DFT results

r²SCAN gives monoclinic Al3Ga2InN6 in Pm, no. 6 a cell length a of 5.537 angstrom, a b-axis length of 3.188 angstrom and a lattice parameter c of 7.829 angstrom.

PBE predicts that the rhombohedral AlGaNAs (11-20) surface in R3m, no. 160 (3.5 Å thick layer) has an ionization potential (IP) of 5.33 eV.

HSE06 gives the orthorhombic VTiO4 (100) surface in Cmmm, no. 65 (12.8 Å thick layer) a magnetic moment of 0.17 Bohr magnetons per atom.

rigid-ion Morse (force field) gives the rock-salt BaO (001) surface in Fm-3m, no. 225 (11.2 Å thick layer) a γ_surf of 0.58 J/m2.

PBE+D3(BJ) predicts that a bromine substitutional on sulfur (site 3 of 4) in trigonal WMoS2Te2 in P3m1, no. 156 (Br doping level: 25%) has a calculated E_LUMO − E_HOMO of 0.000 eV.

PET-MAD-S 1.6 (machine-learned potential) gives neutral interstitial nitrogen in hexagonal W2TaN3 in P-6m2, no. 187 (relative to the pure elements, supercell of 24 atoms) a ΔEf of 2.87 eV.

r²SCAN+D3(BJ) predicts that a nanosheet of 6R-PbI2 (N = 2 layers) has an ionization potential (IP) of 6.52 eV.

PBE predicts that a neutral Sc-on-Bi antisite (site 2 of 2) in ScBi2AlO6 in R3 (30-atom cell) has an average displacement of first-nearest-neighbor atoms away from the defect site of -0.188 angstrom and a maximum atomic displacement in the host lattice of 0.334 angstrom.